First-principles data

trigonal MoW₃Se₇Te (P3m1); SevenNet-0 (machine-learned potential) (remark: doubtful: it includes the strain energy of another functional's geometry); formation energy per atom -0.58 eV atom⁻¹
ScPd6Ge2 (P-62m); r2SCAN; formation energy per atom -0.57 eV atom⁻¹
monoclinic TaNbPdTe₆ (Cm); r2SCAN+rVV10; formation energy per atom -0.43 eV atom⁻¹
tetragonal TaPd₆Bi (P4/mmm); WC (remark: doubtful: it includes the strain energy of another functional's geometry); formation energy per atom -0.36 eV atom⁻¹
tetragonal K₂ZnCdAs₂ (P4̄m2); PBEsol; formation energy per atom -0.40 eV atom⁻¹
trigonal Sr₂MgH₆ (P3̄m1); PBEsol; formation energy per atom -0.49 eV atom⁻¹
monoclinic Ga₂Se₃S₂ (Cm); r2SCAN; formation energy per atom -0.48 eV atom⁻¹
Ti5In (Cmmm); MS-PBEl; formation energy per atom -0.12 eV atom⁻¹
orthorhombic Ti₆MoAl₅ (Cmmm); optPBE-vdW; formation energy per atom -0.33 eV atom⁻¹
triclinic AlGaSSe₂ (P1); optB88-vdW (remark: doubtful: it includes the strain energy of another functional's geometry); formation energy per atom -0.79 eV atom⁻¹
rhombohedral CsNaInBi (R3m); BEEF-vdW; formation energy per atom -0.28 eV atom⁻¹
HfTi2N2 (Immm); PBEsol; formation energy per atom -1.68 eV atom⁻¹